* Ti2O3 (Pbcn): DFT (r2SCAN) density of states within about 0.4 eV of the Fermi energy 0.525 states/eV per atom
* triclinic Lu3Sc3Se4S4 (P-1): DFT (PBEsol) density of states within about 0.4 eV of the Fermi energy 0.270 states/eV per atom, mixing energy relative to Sc3Se2S2 and Lu3Se2S2 in the C2/m structure 6.753 meV/atom
* orthorhombic Pt2CuAl6 (Immm), neutral Al on the Cu site (Al(Cu)), 36-atom host supercell: EV93 (remark: doubtful) density of states within about 0.4 eV of the Fermi energy 0.382 states/eV per atom
* hexagonal Hf5Pt3 (P63/mcm), neutral missing Pt atom (v(Pt)), 32-atom host supercell: DFT (r2SCAN) density of states within about 0.4 eV of the Fermi energy 0.791 states/eV per atom
* V6AlSn (Pm-3): hybrid DFT (HSE06) density of states within about 0.4 eV of the Fermi energy 1.071 states/eV per atom
* YSi3 (I4/mmm), Sn substituting for Si (site 2 of 2), 1 in 24: hybrid DFT (HSE06) density of states within about 0.4 eV of the Fermi energy 0.308 states/eV per atom
* 4Ha-tantalum(IV) selenide, Ga at the Ta position (Ga(Ta)) (site 3 of 3), substituted fraction x = 1/12: rVV10 density of states within about 0.4 eV of the Fermi energy 0.614 states/eV per atom
* ε-Fe5Al8, Mn at the Al position (Mn(Al)) (12-fold site), substituted fraction x = 1/16: DFT (PBEsol) density of states within about 0.4 eV of the Fermi energy 0.618 states/eV per atom, spin polarization near the Fermi level -34.24 %, largest on-site spin moment 2.021 Bohr magnetons
* Hf5Te4 (I4/m), La substituting for Hf (13-fold site), 10% La: DFT (r2SCAN) density of states within about 0.4 eV of the Fermi energy 0.641 states/eV per atom
* TaSnS3Se (P3m1), Ga substituting for Sn, 1 in 4: r2SCAN+D3(BJ) density of states within about 0.4 eV of the Fermi energy 0.356 states/eV per atom
* tetragonal V4GaGe (P4/mmm): DFT-LDA density of states within about 0.4 eV of the Fermi energy 0.805 states/eV per atom
* monoclinic Au4In4Bi3Sb (Cm), neutral In interstitial (In(i)), 36-atom host supercell: DFT (r2SCAN) density of states within about 0.4 eV of the Fermi energy 0.395 states/eV per atom
* Pd3AuSb8 (R-3), Pb substituting for Sb (next to 1 Au, 2 Pd and 1 Sb), 1 in 16: DFT (PBEsol) density of states within about 0.4 eV of the Fermi energy 0.361 states/eV per atom
* theta-manganese mononitride (I4/mmm), Sb at the Mn position (Sb(Mn)), substituted fraction x = 1/16: hybrid DFT (HSE06) density of states within about 0.4 eV of the Fermi energy 0.175 states/eV per atom, spin polarization near the Fermi level 22.19 %, net spin magnetic moment per cell 3.216 Bohr magnetons, largest on-site spin moment 4.142 Bohr magnetons
* monoclinic Ti3Te2Se2 (Pm), Br at the Se position (Br(Se)) (site 2 of 4), 25% Br doping: DFT (r2SCAN) density of states within about 0.4 eV of the Fermi energy 0.680 states/eV per atom
* monoclinic Ba2PtAs2 (C2/m), Te at the As position (Te(As)) (3-fold site), substituted fraction x = 1/12: hybrid DFT (HSE06) density of states within about 0.4 eV of the Fermi energy 0.253 states/eV per atom